Calculated properties

DFT (r2SCAN) gives the Ti-Pd-Ni-Al compound Ti2PdNi3Al2 (space group P-4m2) ([001]–[100] shear strain: +1.5%) a density of states within about 0.2 eV of the Fermi level of 0.775 states/eV per atom, an energy relative to the unstrained cell of 0.487 meV/atom and a shear stress of 1.058 GPa.
DFT (r2SCAN) gives CNTaTi3 (space group Imm2) a density of states within about 0.2 eV of the Fermi level of 0.414 states/eV per atom, a Drude plasma energy (mean over directions) of 3.007 eV and a resistivity times mean free path, ρλ (mean over directions) of 18.77 10⁻¹⁶ Ω m².